First-principles data

FeCo7 (P4/mmm); r²SCAN; site-projected magnetic moment of Fe: 2.99 Bohr magnetons
K2YPuS4 (P2/m); r2SCAN+rVV10; site-projected magnetic moment of Pu: 4.72 Bohr magnetons
Ba2SrZn (P4/mmm); r²SCAN; site-projected magnetic moment of Ba: 0.03 Bohr magnetons; site-projected magnetic moment of Sr: 0.06 Bohr magnetons; site-projected magnetic moment of Zn: 0.12 Bohr magnetons
Li4Ni3Mn(PO4)4 (Pm); r2SCAN+U; site-projected magnetic moment of Mn: 4.21 Bohr magnetons